## CsAgZnCl5 in C2/c
r²SCAN+rVV10 results
VB1–VB2 splitting in the spin channel of the VBM: 0.41 eV

## AgZrTeO$_{6}$ in No. 15
r2SCAN meta-GGA results
VB1–VB2 splitting in the spin channel of the VBM: 0.00 eV

## NaLiU$_{2}$S$_{5}$ in No. 87
r2SCAN meta-GGA results
VB1–VB2 splitting in the spin channel of the VBM: 0.09 eV

## CsGd2Ag3Se5 in Cmcm
r²SCAN+rVV10 results
VB1–VB2 splitting in the spin channel of the VBM: 0.03 eV

## TlSrLaCuO$_{5}$ in No. 99
r2SCAN meta-GGA results
VB1–VB2 splitting in the spin channel of the VBM: 0.83 eV

## PuSbCl$_{6}$ in No. 148
r²SCAN+rVV10 results
VB1–VB2 splitting in the spin channel of the VBM: 0.08 eV
energy separation between the spin-up and spin-down valence-band maxima: 1.21 eV

## Li$_{2}$HgRhF$_{8}$ in No. 65
r2SCAN meta-GGA results
VB1–VB2 splitting in the spin channel of the VBM: 0.00 eV

## ZrICl$_{2}$ in No. 63
r²SCAN+rVV10 results
VB1–VB2 splitting in the spin channel of the VBM: 0.00 eV

## NiGeIrO6 in P-31c
r²SCAN+U results
VB1–VB2 splitting in the spin channel of the VBM: 0.02 eV

## MnTcO4Br in C2/m
r²SCAN+U results
VB1–VB2 splitting in the spin channel of the VBM: 0.02 eV

## CuCrZrS$_{4}$ in No. 10
r2SCAN meta-GGA results
VB1–VB2 splitting in the spin channel of the VBM: 0.12 eV

## C$_{10}$H$_{10}$Cl$_{2}$CuN$_{2}$ in No. 14
r²SCAN+rVV10 results
VB1–VB2 splitting in the spin channel of the VBM: 0.00 eV

## RaSrBiFeO$_{6}$ in No. 216
r²SCAN+U results
VB1–VB2 splitting in the spin channel of the VBM: 0.54 eV

## wilhelmkleinite (ZnFe$_{2}$(AsO$_{4}$)$_{2}$(OH)$_{2}$)
r²SCAN+U results
VB1–VB2 splitting in the spin channel of the VBM: 0.00 eV

## Sr$_{2}$PaO$_{4}$ in No. 55
r2SCAN meta-GGA results
VB1–VB2 splitting in the spin channel of the VBM: 0.00 eV

## CaMnSiO$_{4}$ in No. 62
r²SCAN+U results
VB1–VB2 splitting in the spin channel of the VBM: 0.00 eV

## Rb$_{2}$CaMnI$_{6}$ in No. 148
r²SCAN+U+rVV10 results
VB1–VB2 splitting in the spin channel of the VBM: 0.00 eV

## Ba4SmRu3O12 in Cm
r2SCAN meta-GGA results
VB1–VB2 splitting in the spin channel of the VBM: 0.02 eV

## CuSb(PO4)2 in P21/m
r2SCAN meta-GGA results
VB1–VB2 splitting in the spin channel of the VBM: 0.21 eV

## PbCu$_{2}$(SeO$_{3}$)$_{2}$Br$_{2}$ in No. 63
r2SCAN meta-GGA results
VB1–VB2 splitting in the spin channel of the VBM: 0.00 eV

## NaSrNpBr$_{6}$ in No. 163
r²SCAN+rVV10 results
VB1–VB2 splitting in the spin channel of the VBM: 0.00 eV
energy separation between the spin-up and spin-down valence-band maxima: 1.99 eV

## Mn$_{3}$Cr$_{3}$O$_{8}$ in No. 12
r²SCAN+U results
VB1–VB2 splitting in the spin channel of the VBM: 0.19 eV

## MnNbVO$_{6}$ in No. 11
r²SCAN+U results
VB1–VB2 splitting in the spin channel of the VBM: 0.00 eV

## ZnCo$_{2}$F$_{6}$ in No. 162
r²SCAN+U results
VB1–VB2 splitting in the spin channel of the VBM: 0.00 eV

## U2O2Cl5 in Cmmm
r²SCAN+U results
VB1–VB2 splitting in the spin channel of the VBM: 0.81 eV

## KAg2CeCl8 in P-1, triclinic
r²SCAN+rVV10 results
VB1–VB2 splitting in the spin channel of the VBM: 0.07 eV

## SrCoPaO$_{5}$ in No. 15
r²SCAN+U results
VB1–VB2 splitting in the spin channel of the VBM: 0.00 eV

## LiMnP$_{4}$O$_{12}$ in No. 1
r²SCAN+U results
VB1–VB2 splitting in the spin channel of the VBM: 0.65 eV

## RbPdCr2O8 in P-3
r2SCAN meta-GGA results
VB1–VB2 splitting in the spin channel of the VBM: 0.85 eV

## T′-Nd$_{2}$CuO$_{4}$ in No. 139
r2SCAN meta-GGA results
VB1–VB2 splitting in the spin channel of the VBM: 0.34 eV

## Sr2CoN2 in C2/m
r2SCAN meta-GGA results
VB1–VB2 splitting in the spin channel of the VBM: 0.08 eV

## TlMnScBr6 in P-31c, trigonal
r²SCAN+U+rVV10 results
VB1–VB2 splitting in the spin channel of the VBM: 0.28 eV